Computed values

According to r²SCAN, LiBaP (11$\bar{2}$0) (space group P6$_3$/mmc) (6.7 Å film) has an ionization energy of 3.1 eV.

At the GGA-PBEsol level, In on the Pt site ($\mathrm{In_{Pt}}$) in Pt$_2$B (space group P6$_3$/mmc) (1 in 16) shows a density of states within about 0.4 eV of the Fermi energy of 0.417 states/eV per atom.

At the LDA level, a (100) film of Rb2PBr5 (about 12 Å thick (on the ordered crystal's own axes), with I for the outermost Br) shows an ionization energy of 5.6 eV.

According to evGW0@r2SCAN, HgTeCl (space group P$\bar{1}$) has a calculated energy band gap of 1.5 eV.